Computed values

CaO6Sn2Sr (I-42m) by DFT (PBEsol) (remark: doubtful: it includes the strain energy of another functional's geometry) → formation energy -2.32 eV per atom
La2FeAlO6 (R-3) by DFT (PBEsol) (remark: doubtful: it includes the strain energy of another functional's geometry) → formation energy -2.87 eV per atom
BiAlO3 (P4mm) by DFT (PBE) (remark: doubtful: it includes the strain energy of another functional's geometry) → formation energy -1.93 eV per atom
F5SrV (C2/c) by PBE+U → formation energy -3.69 eV per atom